First-principles data

[HSE] rhombohedral SrPtH₂ (R3̄m): average nearest-neighbour interatomic distance = 1.869 Å, a-axis length = 4.350 Å, c = 12.44 Å, ⟨d⟩ from the Sr site to its 6 NNs = 2.548 Å